DFT results

According to r²SCAN+D4, C16H10HgN4O2 (space group P-1, #2) has a calculated bandgap energy of 2.08 eV.
At the mTASK level, HgAt2 (space group I-42d, #122) shows an average electron effective mass of 0.44 mₑ.
According to revM06, Li2MnCl4 (space group I-42m) (spins up-up-down) has a total magnetic moment per atom of 0.24 Bohr magnetons per atom.
At the rVV10 level, HfTaSTe3 (space group P3m1, #156) shows a V/N of 27.4 A^3/atom.
At the MGGAC level, Fr2AgCl6 (space group Fm-3m, #225) (6 GPa) shows a density of states N(E) averaged over approximately E_F ± 0.2 eV of 0.335 states/eV per atom.
According to r2SCAN meta-GGA, NaRuBiSbO6 (space group R3, #146) has a calculated bandgap energy of 0.00 eV.
According to r2SCAN meta-GGA, SrEuAg4Sn4 (space group P4mm, #99) has a ΔE_f of -0.37 eV atom⁻¹.
According to PBEsol+U, Ti4C3O (space group Cmmm, #65) has a density of states N(E) averaged over approximately E_F ± 0.2 eV of 0.308 states/eV per atom.
According to mBJ, CsClF6 (space group R-3m, #166) has a median energy of optical transitions of 8.246 eV.
At the SevenNet-l3i5 (machine-learned potential) level, Ti2CoCuAl4 (space group R-3m, #166) shows a second-order elastic constant C44 of 13.59 GPa, a Poisson's ratio from the Hill-averaged bulk and shear moduli of 0.411, an isotropic aggregate V_P of 5.605 km s⁻¹, a v_t (polycrystal) of 2.180 km s⁻¹ and a Debye temperature Θ_D from the average sound velocity of 305.0 K.
At the SOGGA11 level, Au8Zn2Tl (space group C2/m, #12) shows a ΔE_f of -0.08 eV atom⁻¹.
According to EAM (force field), Co2Cu4Al (space group C2/m, #12) (remark: doubtful: it relaxed to a cell whose proportions differ from the given one's by over 8%) has a bulk modulus K of 95 GPa.